At the PET-OMAD-S (machine-learned potential) level, a neutral vacant Pt site in Pd2PtRu3Si3 (space group Pm, monoclinic) (relative to the pure elements, supercell of 36 atoms) shows an energy of formation of 1.37 eV. According to r²SCAN, the (10-10) surface of LuRhSn (space group P-62m) (13.0 Å film) has a surface energy σ of 1.49 J m⁻². According to TPSS, a S atom occupying a P lattice site (site 4 of 8) in P5Tl (space group Pmc21, orthorhombic) (1 in every 20 substituted) has a calculated width of the largest electronic gap close to EF of 1.134 eV and a calculated HOMO-LUMO energy gap ΔEHL of 0.000 eV. According to PBEsol, Cu3Mo4O12Y (space group Im-3, cubic) has a density of states within about 0.4 eV of the Fermi energy of 0.528 states/eV per atom.